triclinic Fe5Ba2Ge4 (P-1, No. 2)
functional: r²SCAN
DOS(EF): 0.34 per eV per atom

La12Ru3In2 (I4/mmm)
functional: r²SCAN
DOS(EF): 1.07 per eV per atom

Er5Pt3 (P63/mcm)
functional: r²SCAN
DOS(EF): 0.81 per eV per atom

Ca3MgZn4 (P4/mmm)
functional: r²SCAN
DOS(EF): 0.52 per eV per atom

monoclinic SnCu2Ca2 (C2/c, No. 15)
functional: r²SCAN
DOS(EF): 0.25 per eV per atom

CrPd3 (I4/mmm)
functional: r²SCAN
DOS(EF): 1.27 per eV per atom

trigonal Bi2Zr3HfP2 (P3m1, No. 156)
functional: r²SCAN
DOS(EF): 0.25 per eV per atom

hexagonal ZrSc3B8 (P6/mmm, No. 191)
functional: r²SCAN
DOS(EF): 0.24 per eV per atom

monoclinic Rh4La3CaO12 (Pm, No. 6)
functional: r²SCAN
DOS(EF): 0.35 per eV per atom

orthorhombic ZnMg2Ca5 (Pbam, No. 55)
functional: r²SCAN
DOS(EF): 0.82 per eV per atom

cubic AuMg7 (Fm-3m, No. 225)
functional: r²SCAN
DOS(EF): 0.45 per eV per atom

cubic ordered Hf0.5Ti0.5Nb (F-43m, No. 216)
functional: r²SCAN
DOS(EF): 1.19 per eV per atom

orthorhombic Li9Ge4 (Cmcm, No. 63)
functional: r²SCAN
DOS(EF): 0.19 per eV per atom

hexagonal NiFeP (P-62m, No. 189)
functional: r²SCAN
DOS(EF): 0.49 per eV per atom

hexagonal SnNb4C2As (P-6m2, No. 187)
functional: r²SCAN
DOS(EF): 0.46 per eV per atom

monoclinic Pt3CoFe (P2_1/m, No. 11)
functional: r²SCAN
DOS(EF): 0.41 per eV per atom

orthorhombic Ga5Co2Y (Immm, No. 71)
functional: r²SCAN
DOS(EF): 0.48 per eV per atom

monoclinic GaSc5 (Cm, No. 8)
functional: r²SCAN
DOS(EF): 0.58 per eV per atom

orthorhombic AuPt2Ba2 (Immm, No. 71)
functional: r²SCAN
DOS(EF): 0.33 per eV per atom

La8RuCu2 (C2/m)
functional: r²SCAN
DOS(EF): 0.98 per eV per atom

orthorhombic ordered CaGa0.5Al0.5 (Cmcm, No. 63)
functional: r²SCAN
DOS(EF): 0.53 per eV per atom

monoclinic Ga2RuMg (P2_1/c, No. 14)
functional: r²SCAN
DOS(EF): 0.27 per eV per atom

Ba3In2Ge3 (Cmcm)
functional: r²SCAN
DOS(EF): 0.18 per eV per atom

orthorhombic Mn2YCP (Cmcm, No. 63)
functional: r²SCAN
DOS(EF): 0.20 per eV per atom